MgTaRuIr [F4̄3m, no. 216]; r²SCAN; elastic constant (C11): 411 GPa; elastic constant (C12): 144 GPa; elastic constant (C44): 133 GPa
CaLaAsS [R3m]; r²SCAN+rVV10; elastic constant (C11): 116 GPa; elastic constant (C12): 34.9 GPa; elastic constant (C13): 40.0 GPa; elastic constant (C33): 95.3 GPa; elastic constant (C44): 45.5 GPa; elastic constant (C14): 9.0 GPa
Ni3MnSe6 [R3]; r²SCAN; elastic constant (C11): 135 GPa; elastic constant (C12): 56.5 GPa; elastic constant (C13): 64.6 GPa; elastic constant (C33): 104 GPa; elastic constant (C44): 37.3 GPa; elastic constant (C14): -3.3 GPa
Nb₆SnSb [Pm3̄, no. 200]; r²SCAN; elastic constant (C11): 285 GPa; elastic constant (C12): 121 GPa; elastic constant (C44): 53.6 GPa
NdPd₂Si [Pnma, no. 62]; r²SCAN; elastic constant (C11): 170 GPa; elastic constant (C12): 101 GPa; elastic constant (C13): 95.2 GPa; elastic constant (C22): 213 GPa; elastic constant (C23): 90.7 GPa; elastic constant (C33): 172 GPa
A-type promethium sesquioxide; r²SCAN; elastic constant (C11): 241 GPa; elastic constant (C12): 141 GPa; elastic constant (C13): 95.8 GPa; elastic constant (C33): 160 GPa; elastic constant (C44): 77.0 GPa; elastic constant (C14): 40.4 GPa
K₂CeTeO₆ [Fm3̄m, no. 225]; r²SCAN; elastic constant (C11): 287 GPa; elastic constant (C12): 64.7 GPa; elastic constant (C44): 60.0 GPa
Ca3WN4 [Pmn21]; r²SCAN; elastic constant (C44): 58.0 GPa; elastic constant (C55): 62.2 GPa; elastic constant (C66): 15.1 GPa
NiTi2O5 [C2/c]; r²SCAN+U; elastic constant (C44): 84.6 GPa; elastic constant (C55): 84.6 GPa; elastic constant (C66): 80.8 GPa; elastic constant (C15): 11.8 GPa; elastic constant (C25): 17.0 GPa; elastic constant (C35): -14.1 GPa
NaGe₆As₆ [C2/m, no. 12]; r²SCAN; elastic constant (C44): 9.8 GPa; elastic constant (C55): 15.0 GPa; elastic constant (C66): 19.1 GPa; elastic constant (C15): -1.2 GPa; elastic constant (C25): -6.3 GPa; elastic constant (C35): 3.6 GPa
Li₂SrNpF₈ [C2, no. 5]; r²SCAN; elastic constant (C46): 1.7 GPa
Nb₂MnNi₃ [P6₃/mmc, no. 194]; r²SCAN; elastic constant (C11): 343 GPa; elastic constant (C12): 108 GPa; elastic constant (C13): 130 GPa; elastic constant (C33): 342 GPa; elastic constant (C44): 92.4 GPa